DFT results

With PET-MAD, we obtain for a (111̄)-oriented surface of IrSi₂ (space group C2/m, No. 12) a ΔE_ads of undissociated CH₄ (relaxed and computed with an ML potential) of -0.09 eV.
With PET-MAD, we obtain for the (11-21) surface of TbRhPb (space group P-62m) a ΔE_ads of undissociated CH₄ (relaxed and computed with an ML potential) of -0.38 eV and an E_ads(dissociated CH₄, adjacent fragments, MLIP//MLIP) of 0.05 eV.
Calculations on a (001)-oriented surface of Ti₂Sb (space group I4/mmm, No. 139) with PET-MAD yield a ΔE_ads of undissociated CH₄ (relaxed and computed with an ML potential) of -0.14 eV and an E_ads(dissociated CH₄, adjacent fragments, MLIP//MLIP) of 1.82 eV.
With PET-MAD, we obtain for the (100) surface of MgPtSi (space group Pnma) a ΔE_ads of undissociated CH₄ (relaxed and computed with an ML potential) of -0.21 eV and an E_ads(dissociated CH₄, adjacent fragments, MLIP//MLIP) of 0.64 eV.
Calculations on a (101̄2)-oriented surface of LaCuSn (space group P6₃/mmc, No. 194) with PET-MAD yield a ΔE_ads of undissociated CH₄ (relaxed and computed with an ML potential) of -0.31 eV and an E_ads(dissociated CH₄, adjacent fragments, MLIP//MLIP) of -0.60 eV.
Calculations on a (210)-oriented surface of ScPtZn (space group Pnma, No. 62) with PET-MAD yield a ΔE_ads of undissociated CH₄ (relaxed and computed with an ML potential) of -0.40 eV.
Calculations on the (10-12) surface of AcCuGe (space group P63/mmc) with PET-MAD yield a ΔE_ads of undissociated CH₄ (relaxed and computed with an ML potential) of -0.47 eV and an E_ads(dissociated CH₄, adjacent fragments, MLIP//MLIP) of -0.49 eV.